DFT results

According to WC, the (110) CoAgCu4 surface (space group P4mm, #99) (thickness t = 3.7 Å) has a work function φ of 4.54 eV.